Simulation summary

| Crystal | Symmetry | Case | Method | Remark | Result |
|---|---|---|---|---|---|
| zinc-blende GaP | F-43m | Hf on the Ga site (HfGa), charge 0, spin 1/2, about D2 symmetry, nucleus: Ga with 4 P at 2.35 to 2.36 Å, 7.74 Å from the atom with the most spin, mean of 4 alike | r2SCAN on HSE06 geometries | the isotropic part lacks core polarization; in a test radical the isotropic part was over 25% off the all-electron value | isotropic ⁶⁹Ga hyperfine coupling a 12.2 MHz; axial ⁶⁹Ga hyperfine coupling b (A∥ = a + 2b) 0.47 MHz |
| sapphire (Al$_2$O$_3$) | - | Au on the Al site (AuAl), total spin moment of 1 μB in the +1 charge state and 2 μB in the 0 charge state | DD-r2SCAN | such barriers missed their lab check, and real ones can be far lower | Marcus capture barrier (hole capture at charge 0) 0.49 eV |
| wurtzite ZnO | P63mc | Na on Zn's site next to S on O's site, charge 0, spin 1/2, about C3v symmetry, nucleus: O with 4 Zn at 1.96 to 1.98 Å, 3.21 Å from the atom with the most spin, mean of 3 alike | HSE06 hybrid DFT | this charge is never the stable one; the sign means little, as η is near 1 | quadrupole coupling eQVzz/h of ¹⁷O -0.53 MHz; field-gradient asymmetry η 0.98 |
| amorphous phase of In-Ga-Zn-O with 1:3:2 cation stoichiometry | - | O atom (bonded to 1 Ga and 3 Zn; 3.06 Å from the defect) at interstitial H (charge -1; as a hydroxyl; nearest metals Ga at 2.3 Å, Zn at 2.4 Å, Zn at 2.7 Å, In at 2.8 Å and Ga at 2.8 Å) | r2SCAN meta-GGA | not checked against measurements; a learned potential made the glass; metals trap two of the electrons, and in HSE06 such forms are almost never as stable as charge +1; includes a lasting rearrangement of the glass; without the cell's charged background, about 0.2 eV higher per unit of positive charge; with the core hole its sign may differ | initial-state O 1s binding-energy shift (relative to its element's mean in the defect-free film) 0.20 eV; initial-state O 1s binding-energy shift (relative to the same atom without the defect) 0.31 eV |
| non-crystalline HfO$_2$ carrying 6.7 fluorine atoms per nm² of surface | - | surface Hf atom (bonded to 2 O and 5 F; 1.9 Å below the adsorbate-free surface's top heavy atom) beside intact adsorbed HfCl4, areal coverage of 0.84 per square nanometer | PBEsol ΔSCF on r2SCAN+rVV10 geometries | its lab check passed, but had no case like this; one small patch, and a learned potential made the glass; the surface is metastable, as it has a lower form; its calibration, in a metal, may not carry over; a bond of the surface opens; less sure for a transition metal in a compound | core-level Hf 4f7/2 binding energy (from the vacuum level of the adsorbate-free surface, calibrated to one measured line) 23.05 eV |
| β-Si$_3$N$_4$(0001) with surface densities of 6.0 nm⁻² for NH$_2$ and 6.0 nm⁻² for NH | - | band of the scissor of NH2 bonded to Hf and Si (3 modes per cell) at the reacting site after the step N-HfCl3* + N2H4 → N-HfCl2(NHNH2)* + HCl (earlier: HfCl4 binds at N-H and loses Cl as HCl), lateral cell size 1.5 nm² | r2SCAN+rVV10 | such values missed their lab check in r2SCAN+rVV10; the product may have lower forms | harmonic wavenumber of the band's lowest mode 1558 cm-1; harmonic wavenumber of the band's highest mode 1566 cm-1 |
| hexagonal intermetallic Al$_3$Ir | P6$_3$/mmc | freestanding 0.46-nm-diameter nanowire oriented along the [10-10] direction, periodic Al$_6$Ir$_2$ cell of 8 atoms, current parallel to the wire, at 300 K | RPBE on rescaled r2SCAN geometries | not checked against measurements; partly reconstructed from the ideal cut | ballistic conductance (Fermi level shifted by -0.2 eV) 1.63 G₀; ballistic conductance (Fermi level shifted by -0.1 eV) 1.68 G₀; ballistic conductance (Fermi level shifted by +0.1 eV) 3.02 G₀; ballistic conductance (Fermi level shifted by +0.2 eV) 3.35 G₀ |
| GaAs | F-43m | interstitial F at the As core of the 30° Shockley partial, Burgers vector 1/6⟨112⟩, line along ⟨110⟩, glide plane (111), core structure: glide set, with its core atoms paired along the line, one defect per 16.0 Å of line | r2SCAN meta-GGA | - | distance from F to its nearest atom (at the core, charge -1) 1.92 Å; Löwdin charge of F (at the core, charge -1) -0.54 e; distance of its best site from the core's centre (charge -1) 0.3 Å; excess Voronoi volume of its best site in the clean core (charge -1) 4.6 % |
| reaction AlCpI* → AlI* + (Cp)* on Al/Cu-terminated η2-CuAl(001) (axes b < c < a) | - | - | RPBE//rev-vdW-DF2 | an adsorbate has partly split; the saddle has no imaginary mode on a rigid slab | activation barrier from the adsorbed reactant 0.67 eV |
| ceria (CeO$_2$) | Fm-3m | Sc on the Ce site (ScCe), total spin moment of 2 μB in the +1 charge state and 1 μB in the 0 charge state | HSE06 hybrid DFT | the same atoms are lower as another defect; such values missed their lab check | relaxation energy (charge +1, from the geometry of charge 0) 0.87 eV; Huang Rhys factor (charge +1, from the geometry of charge 0) 26; effective phonon energy (charge +1, along the +1/0 configuration coordinate) 30 meV; relaxation energy (charge 0, from the geometry of charge +1) 1.37 eV; Huang Rhys factor (charge 0, from the geometry of charge +1) 38; effective phonon energy (charge 0, along the +1/0 configuration coordinate) 33 meV |
| amorphous phase of In-Ga-Zn-O with 2:1:2 cation stoichiometry | - | Ga atom (bonded to 4 O; 2.49 Å from the defect) at interstitial H (charge +1; as a hydroxyl; nearest metals Ga at 2.5 Å, Ga at 2.5 Å, Zn at 2.6 Å, In at 2.7 Å and In at 2.7 Å) | r2SCAN meta-GGA | not checked against measurements; a learned potential made the glass; includes a lasting rearrangement of the glass; without the cell's charged background, about 0.2 eV higher per unit of positive charge; with the core hole its sign may differ | initial-state Ga 1s binding-energy shift (relative to its element's mean in the defect-free film) 0.16 eV; initial-state Ga 1s binding-energy shift (relative to the same atom without the defect) -0.30 eV |
| rock-salt MgO | - | Al–vacancy defect pair (AlMg–VMg), charge +1, spin 1, about C2v symmetry, nucleus: O with 6 Mg at 2.08 to 2.14 Å, 2.95 Å from the atom with the most spin, mean of 4 alike | r2SCAN on HSE06 geometries | in a test radical the isotropic part was over 25% off the all-electron value | isotropic ¹⁷O hyperfine coupling a -1.78 MHz; axial ¹⁷O hyperfine coupling b (A∥ = a + 2b) -2.87 MHz |